Simulation summary

Q: What does r2SCAN give for LuB2C (space group Pbam) (r2SCAN structure, axes c < a < b)?
A: The specific Sharvin conductance, (111) plane is 0.459 ×10¹⁵ S/m².

Task: estimate the LAK result for CsCl-type LuCd (space group Pm-3m) (r2SCAN structure).
Answer: specific Sharvin conductance, (001) plane 0.546 ×10¹⁵ S/m², specific Sharvin conductance, (110) plane 0.630 ×10¹⁵ S/m² and specific Sharvin conductance, (111) plane 0.657 ×10¹⁵ S/m²

Q: What does PBEsol give for iridium oxide (space group No. 136) (remark: not checked against measurements)?
A: The specific Sharvin conductance, (001) plane is 0.535 ×10¹⁵ S/m², the specific Sharvin conductance, (100) plane is 0.690 ×10¹⁵ S/m², the specific Sharvin conductance, (110) plane is 0.653 ×10¹⁵ S/m², the specific Sharvin conductance, (101) plane is 0.588 ×10¹⁵ S/m², the specific Sharvin conductance, (111) plane is 0.616 ×10¹⁵ S/m² and the ⟨G/A⟩ in the ballistic limit, averaged over all plane normals is 0.633 ×10¹⁵ S/m².

Q: What does r2SCAN + spin-orbit coupling give for V₃B₂ (space group No. 127) (remark: not checked against measurements)?
A: The specific Sharvin conductance, (001) plane is 0.695 ×10¹⁵ S/m², the specific Sharvin conductance, (100) plane is 0.492 ×10¹⁵ S/m², the specific Sharvin conductance, (110) plane is 0.481 ×10¹⁵ S/m², the specific Sharvin conductance, (101) plane is 0.634 ×10¹⁵ S/m², the specific Sharvin conductance, (111) plane is 0.596 ×10¹⁵ S/m² and the ⟨G/A⟩ in the ballistic limit, averaged over all plane normals is 0.543 ×10¹⁵ S/m².

Q: What does PBEsol give for η-AuSn₄ (space group No. 68) (geometry optimized at the r²SCAN level, axis convention c < a < b)?
A: The specific Sharvin conductance, (111) plane is 0.566 ×10¹⁵ S/m².

Q: What does r2SCAN + spin-orbit coupling give for LuPdAl (space group P-62m) (r2SCAN structure)?
A: The specific Sharvin conductance, (0001) plane is 0.738 ×10¹⁵ S/m², the specific Sharvin conductance, (101̄0) plane is 0.431 ×10¹⁵ S/m², the specific Sharvin conductance, (112̄0) plane is 0.437 ×10¹⁵ S/m² and the specific Sharvin conductance, (101̄1) plane is 0.732 ×10¹⁵ S/m².

Task: estimate the r2SCAN + spin-orbit coupling result for InNbS₂ (space group No. 187) (DFT-r2SCAN optimised crystal structure).
Answer: specific Sharvin conductance, (0001) plane 0.206 ×10¹⁵ S/m², specific Sharvin conductance, (101̄0) plane 0.313 ×10¹⁵ S/m², specific Sharvin conductance, (112̄0) plane 0.307 ×10¹⁵ S/m² and specific Sharvin conductance, (101̄1) plane 0.314 ×10¹⁵ S/m²

Task: estimate the PBEsol result for Pd3Pb2As (space group Cmc21) (r2SCAN structure, axes c < b < a).
Answer: specific Sharvin conductance, (001) plane 0.319 ×10¹⁵ S/m², specific Sharvin conductance, (100) plane 0.277 ×10¹⁵ S/m², specific Sharvin conductance, (010) plane 0.308 ×10¹⁵ S/m², specific Sharvin conductance, (110) plane 0.315 ×10¹⁵ S/m², specific Sharvin conductance, (101) plane 0.311 ×10¹⁵ S/m² and specific Sharvin conductance, (011) plane 0.323 ×10¹⁵ S/m²

Q: What does r2SCAN give for LuCuSb2 (space group P4/nmm) (r2SCAN structure)?
A: The specific Sharvin conductance, (001) plane is 0.221 ×10¹⁵ S/m², the specific Sharvin conductance, (100) plane is 0.504 ×10¹⁵ S/m², the specific Sharvin conductance, (110) plane is 0.445 ×10¹⁵ S/m², the specific Sharvin conductance, (101) plane is 0.473 ×10¹⁵ S/m² and the specific Sharvin conductance, (111) plane is 0.432 ×10¹⁵ S/m².

Q: What does r2SCAN give for Cu₃Al (space group No. 59) (structure optimized with r2SCAN, axes chosen so that b > c > a)?
A: The specific Sharvin conductance, (001) plane is 0.933 ×10¹⁵ S/m², the specific Sharvin conductance, (100) plane is 1.05 ×10¹⁵ S/m², the specific Sharvin conductance, (010) plane is 0.941 ×10¹⁵ S/m², the specific Sharvin conductance, (110) plane is 0.997 ×10¹⁵ S/m², the specific Sharvin conductance, (101) plane is 1.01 ×10¹⁵ S/m² and the specific Sharvin conductance, (011) plane is 0.959 ×10¹⁵ S/m².

Q: What does HSE06 give for YCoIn₅ (space group No. 123) (DFT-r2SCAN optimised crystal structure)?
A: The specific Sharvin conductance, (001) plane is 0.309 ×10¹⁵ S/m², the specific Sharvin conductance, (100) plane is 0.415 ×10¹⁵ S/m², the specific Sharvin conductance, (110) plane is 0.449 ×10¹⁵ S/m², the specific Sharvin conductance, (101) plane is 0.404 ×10¹⁵ S/m² and the specific Sharvin conductance, (111) plane is 0.428 ×10¹⁵ S/m².

Task: estimate the LAK result for VCoB3 (space group Cmcm) (r2SCAN structure, axes c < a < b).
Answer: specific Sharvin conductance, (111) plane 0.616 ×10¹⁵ S/m²